Task: estimate the r2SCAN+rVV10 result for Ba3InP (C2/m).
Answer: occupation n_3p per P atom 5.0 and normalized first moment of the occupied P 3p projected density of states about EF -1.82 eV

Task: estimate the r²SCAN result for zeta-MnZn13.
Answer: occupation n_3d per Mn atom 5.7, normalized first moment of the occupied Mn 3d projected density of states about EF -3.52 eV, occupation n_3d per Zn atom 10 and normalized first moment of the occupied Zn 3d projected density of states about EF -8.00 eV